Computed values

With rev-vdW-DF2, we obtain for MoSeTe in P-6m2, hexagonal a ΔHf of -0.44 eV/atom.

Calculations on AuFeTe2 in P-3m1, trigonal with PET-OMat-S (machine-learned potential) yield a ΔHf of 0.06 eV/atom.

With MACE-MPA-0 (machine-learned potential), we obtain for SnReS2Se2 in P3m1 (remark: doubtful: it includes the strain energy of another functional's geometry) a ΔHf of -0.06 eV/atom.

With PW91, we obtain for Pb6SSe5 in C2/m, monoclinic a ΔHf of -0.64 eV/atom.

Calculations on SnSiO4 in Cmmm with r2SCAN+D3(BJ) yield a ΔHf of -2.29 eV/atom.

With PET-OMAD-S (machine-learned potential), we obtain for YScIn2N4 in P4/mmm, tetragonal a ΔHf of -0.85 eV/atom.

With DFT (PBEsol), we obtain for Sc2ZrNbAg4 in Pmm2, orthorhombic a ΔHf of -0.03 eV/atom.

With PET-OMat-S (machine-learned potential), we obtain for Nb5Si3 in I4/mcm a ΔHf of -0.67 eV/atom. Experiment gives it a formation enthalpy of -452.2 kJ/mol, or -0.5858 eV/atom.

With DFT (PBE), we obtain for InSc2AlN4 in I-4m2, tetragonal a ΔHf of -1.04 eV/atom.

With MACE-MPA-0 (machine-learned potential), we obtain for Sc3GaN4 in C2/m a ΔHf of -1.45 eV/atom.

Calculations on Sc2FeSe4 in Fd-3m, cubic with DFT (PBEsol) (remark: doubtful: it includes the strain energy of another functional's geometry) yield a ΔHf of -1.16 eV/atom.

Calculations on Sr2MgGe2O7 in P-421m with r2SCAN meta-GGA yield a ΔHf of -2.65 eV/atom.

Calculations on B2NP in P-6m2 with r2SCAN meta-GGA (remark: doubtful: it includes the strain energy of another functional's geometry) yield a ΔHf of 0.08 eV/atom.

Calculations on MnTe in P63/mmc, hexagonal with r2SCAN meta-GGA (remark: doubtful: it includes the strain energy of another functional's geometry) yield a ΔHf of -0.51 eV/atom. Experimentally, it has a formation enthalpy of -111.3 kJ/mol (NiAs type).

With DFT (PBE), we obtain for ZrV3Si8 in Cm, monoclinic (remark: doubtful: it includes the strain energy of another functional's geometry) a ΔHf of -0.33 eV/atom.

Calculations on WMo2 in Fmmm, orthorhombic with DFT (PBEsol) yield a ΔHf of 0.00 eV/atom.

Calculations on HfZr3O8 in Pmm2 with DFT (PBE) yield a ΔHf of -3.31 eV/atom.

With DFT-LDA, we obtain for CoNi3Sn8 in P4/mmm a ΔHf of -0.23 eV/atom.

With MACE-MPA-0 (machine-learned potential), we obtain for Ga3InAs4 in Cm a ΔHf of -0.31 eV/atom.

With DFT (PBE), we obtain for MnAsP4 in Pna21, orthorhombic a ΔHf of 0.01 eV/atom.

With DFT (PBE), we obtain for TiIn in Pm-3m, cubic a ΔHf of -0.01 eV/atom.

Calculations on ZnAl2SiN4 in Pm, monoclinic with DFT (PBE) (remark: doubtful: it includes the strain energy of another functional's geometry) yield a ΔHf of -0.96 eV/atom.

Calculations on YbMnO2 in R-3m, rhombohedral with DFT (PBE) (remark: not the ground state) yield a ΔHf of -2.33 eV/atom.

With vdW-DF2, we obtain for an ultrathin sheet of As2O3 (remark: doubtful: it includes the strain energy of another functional's geometry) a ΔHf of -0.98 eV/atom.